clean (110) surface of tungsten, reaction Mo(cht)(CO)3 → Mo(cht)(CO)3* (between the inhibitors; Mo(cht)(CO)3 = tricarbonyl(cycloheptatriene)molybdenum) at a full inhibitor layer of bis(dimethylamino)dimethylsilane (bound by SiMe2(NMe2)2 → SiC4H12N* + C2H6N*; 1.3 per nm²), 1.48 nm² surface unit cell, gas-phase pressure of 10 Pa
functional: transition-state theory on r2SCAN+rVV10
remark: not checked against measurements; from a constrained structure, not a true saddle; the inhibitors move aside, over an unknown barrier; the top may be a constrained point on the way into the layer; with estimated vibrations
log10 of the prefactor of the reaction from the adsorbed state in s⁻¹ at 250 °C: 9.3
log10 of the forward rate constant from the adsorbed state (s⁻¹) at 250 °C: -2.0

the reaction SiCl3* → SiCl2* + Cl* on Si-terminated tetragonal WSi2(112)
functional: optB88-vdW//rev-vdW-DF2
remark: not checked against measurements
ΔE_rxn (species adsorbed separately): -0.33 eV

MoCl4* → MoCl3* + Cl* on Mo(110) precovered with 7.1 NH/nm², simulation cell of 1.12 nm² in the surface plane
functional: r2SCAN+rVV10//rev-vdW-DF2
remark: the same calculation in rev-vdW-DF2 missed its lab check on clean surfaces' barriers; the layer rearranges into a higher form than its reference, and a lower one may exist; it may split as it lands; the layer has a lower arrangement that the search missed; the barrier may be far too high, as the path may not begin at the reactant's lowest pose; the search may have missed a lower arrangement of the layer
barrier height from the adsorbed reactant to the transition state: 0.43 eV

amorphous Al2O3 between TaN(001) electrodes with 4.8 more O per nm², O atom (bonded to 3 Al at 1.74 to 1.84 Å; 4.3 Å into the amorphous Al2O3 from the electrode's outer plane) in a stack
functional: r2SCAN ΔSCF
remark: atoms' shifts narrowly missed their lab check; one small model of the interface; the stack has a lower, rebuilt form; the shift's zero is unsure by a few tenths of an eV
O 1s CLS vs. mean BE in a-Al2O3 at 3–5.5 Å from the metal: -0.64 eV

amorphous In-Ga-Zn oxide (In:Ga:Zn = 2:1:1), In atom (bonded to 5 O; to 6 O without the defect; 3.28 Å from the defect) at interstitial H (charge -1; as H on metal; nearest metals Ga at 1.5 Å, In at 2.3 Å, In at 2.9 Å, In at 3.1 Å and In at 3.3 Å)
functional: DFT (r2SCAN)
remark: not checked against measurements; a learned potential made the glass; usually not the lowest form at this charge; includes a lasting rearrangement of the glass; without the cell's charged background, about 0.2 eV higher per unit of positive charge; with the core hole its sign may differ
initial-state In 1s binding energy relative to the average for indium in the defect-free film: 0.45 eV
initial-state ΔBE(In 1s) vs. the same atom without the defect: 0.06 eV

t-phase HfO2 (space group P42/nmc) with 6.25 cation% Ti, in-plane cell vectors of the polar phase's (111) plane scaled by -3% biaxial strain, own orientation of lowest energy, one special quasi-random Hf30Ti2O64 cell
functional: r2SCAN+rVV10
remark: not checked against measurements; the tetragonal cell is distorted, and is tetragonal only on average
smallest pseudocubic lattice constant: 5.060 Å
intermediate pseudocubic lattice constant: 5.073 Å
longest pseudocubic axis: 5.291 Å

A15 Mo3Si (space group Pm-3n), r2SCAN structure
functional: r2SCAN + Boltzmann transport with a constant mean free path
remark: not checked against measurements
orbital contribution to the transverse MR ratio (3-axis avg., B·λ = 100 T·nm): 1.8 %
orbital contribution to the transverse MR ratio (3-axis avg., B·λ = 1000 T·nm): 36 %
orbital magnetoresistance with field parallel to current (average of three axes, B times mean free path = 100 T nm): 0.25 %
orbital magnetoresistance with field parallel to current (average of three axes, B times mean free path = 1000 T nm): 2.9 %

polar o-phase (Pca21) ZrO2 (010) film with 6 layers of metal ions and vacuum on both sides, bulk P along [001], HF surface density of 1 per 27 Å² on each of the two faces
functional: r2SCAN+rVV10
remark: the same calculation in HSE06 missed its lab check; sensitive to the arrangement of H; the k-mesh can miss a band edge
bulk-referenced ionization potential (average of the two surfaces): 8.20 eV

bare wurtzite ZnO(10-10), etch step PF3(g) → F (on 2 Zn) + PF2 (on 1 O and 1 Zn) (PF3 breaking its P-F bond), 1.34 nm² cell
functional: r2SCAN+rVV10
computed HOMO–LUMO gap of the thin slab before the step, including surface states: 1.23 eV
computed thin-slab band gap including surface states with the products adsorbed: 1.27 eV

CH3NHC* → CH3NC* + H* step on the Ni-terminated δ-Ni2Si(100) slab (axes b < a < c)
functional: RPBE//rev-vdW-DF2
remark: not checked against measurements
ΔE_rxn (species adsorbed separately): -0.42 eV

a-InGaZnO (In:Ga:Zn = 2:1:3), O atom (bonded to 2 Ga and 1 Zn at 1.84 to 2.05 Å), undefected host, quenched structure no. 2
functional: LAK on r2SCAN geometries
remark: such values missed their lab check; a learned potential made the glass
¹⁷O C_Q: -4.07 MHz

gaseous CF3O, name: trifluoromethoxy radical
functional: ωB97M-V//ωB97X-D3(BJ)
AEA: 4.44 eV

ionizing collision of an electron with a free AlHI molecule producing AlI + H⁺ + 2e
functional: r2SCAN-D4//ωB97X-D3(BJ)
remark: not checked against measurements
thermodynamic threshold (T = 0 K): 15.41 eV

the gas-phase reaction cyclo[CH2CH2CH2CH2CH2] → cyclo[CH2CH2CH2CH2CH] + H
functional: a collision-limit estimate on PBE0-D3(BJ) with Lindemann falloff
remark: not checked against measurements
upper-limit log10 k (k in s⁻¹) at 300 °C with 100 Pa of N2 as bath gas: -17.0

metallic lithium (space group Fm-3m)
functional: PBEsol + Boltzmann transport with electron-phonon scattering
ρph(295 K): 9.72 μΩ·cm
electron mean free path λ at 295 K, from the ρλ product and the phonon-limited resistivity: 9.69 nm

InGaZnO4 in the amorphous phase, In atom (bonded to 5 O; to 6 O without the defect; 3.76 Å from the defect) at an O vacancy holding one H (charge -1; as H on metal; the missing O was bonded to 3 In and 1 Ga; nearest metals In at 2.1 Å, In at 2.3 Å, Ga at 2.4 Å, In at 2.6 Å and Ga at 3.7 Å)
functional: HSE06 on r2SCAN geometries
remark: such values missed their lab check, which had only other elements; a learned potential made the glass; metals trap two of the electrons, and in HSE06 such forms are almost never as stable as charge +1
C_Q (e²qQ/h) of ¹¹⁵In: 145 MHz